When Li<sub>2</sub>CO<sub>3</sub> (Cm, monoclinic) is calculated with r2SCAN0, the net magnetic moment μ is 0.00 μ_B/atom.

We ran hybrid DFT (HSE06) on La<sub>2</sub>CeAs<sub>3</sub> (P-3m1, trigonal) and found that its theoretical electronic band gap is 0.00 eV.

We ran r2SCAN+rVV10 on K<sub>2</sub>SbAs<sub>3</sub>Te<sub>2</sub> (P2<sub>1</sub>/m, monoclinic) and found that its ΔH<sub>f</sub> is -0.52 eV per atom.

We ran DFT (r2SCAN) on AgLaSe (P4/nmm, tetragonal) and found that its atomic volume is 26.2 Å³ per atom.

When Mg<sub>2</sub>ZnP<sub>2</sub> (P-3m1, trigonal) is calculated with r2SCAN+rVV10, the atomic volume is 18.1 Å³ per atom.

We ran DFT (r2SCAN) on CsCo<sub>2</sub>S<sub>4</sub> (I4/m, tetragonal) and found that its maximum on-site magnetic moment is 2.00 Bohr magnetons, its spontaneous magnetization is 0.00 T, its absolute DOS spin polarization at E<sub>F</sub> is 0.0 % and its FM stabilisation energy against the most favourable competing order is -79.5 meV per magnetic atom.

We ran DFT (r2SCAN) on KPd<sub>4</sub>F<sub>4</sub> (Cmmm, orthorhombic) and found that its atomic volume is 15.0 Å³ per atom.

When PtC<sub>6</sub>Bi<sub>2</sub> (R-3m, rhombohedral) is calculated with r2SCAN+rVV10, the net magnetic moment μ is 0.00 μ_B/atom.

When Y<sub>2</sub>Ni<sub>17</sub> (R-3m, rhombohedral) is calculated with r2SCAN, from the Fermi surface, the mean plasma energy ħω_p is 3.14 eV.

When MnPt3O6 (Cmmm) is calculated with r2SCAN+U, the theoretical smallest valence-to-conduction band separation at the same k-point is 0.49 eV.

When BaPbLaFeO<sub>6</sub> (P-1, triclinic) is calculated with r2SCAN+U, the theoretical smallest valence-to-conduction band separation at the same k-point is 1.54 eV.

When Si2H4O(OH)Cl (P1) is calculated with r2SCAN+D4, the ΔH<sub>f</sub> is -0.99 eV per atom.

When GdBrCl (R3m, rhombohedral) is calculated with r2SCAN+rVV10 (remark: the magnetic order is undecided), the maximum on-site magnetic moment is 7.30 Bohr magnetons, the spontaneous magnetization is 1.12 T and the FM stabilisation energy against the most favourable competing order is 0.3 meV per magnetic atom.

When AgPbAuO2 (C2/c) is calculated with r2SCAN+rVV10, the shear modulus μ is 20 GPa and the Young's modulus E is 53 GPa.

We ran DFT (r2SCAN) on Na3Co(BO3)2 (P-1) and found that its theoretical electronic band gap is 1.00 eV.

We ran DFT (PBE) on Cu<sub>4</sub>Mn<sub>3</sub>O<sub>8</sub> (C2/m, monoclinic) and found that its ΔH<sub>f</sub> is -1.14 eV per atom.